Calculated properties

| Compound | System | Method | Remark | Initial-state O 1s core-level shift (CLS) from the mean O binding energy in the defect-free film [eV] | Initial-state chemical shift of the O 1s XPS binding energy from the same atom's defect-free value [eV] |
|---|---|---|---|---|---|
| low-density a-InGaZnO$_{4}$ model with ρ = 5.53 g·cm⁻³ | O atom (bonded to 1 Ga and 3 Zn; to 1 In, 1 Ga and 2 Zn without the defect; 2.19 Å from the defect) at an O vacancy holding one H (charge -1; as H on metal; the missing O was bonded to 1 In, 2 Ga and 1 Zn; nearest metals Ga at 1.8 Å, In at 2.5 Å, Ga at 2.5 Å, Zn at 2.7 Å and Zn at 2.9 Å) | r²SCAN | not checked against measurements; a learned potential made the glass; it may ionize in a larger cell; metals trap two of the electrons, and in HSE06 such forms are almost never as stable as charge +1; includes a lasting rearrangement of the glass; without the cell's charged background, about 0.2 eV higher per unit of positive charge; with the core hole its sign may differ | -0.23 | -0.08 |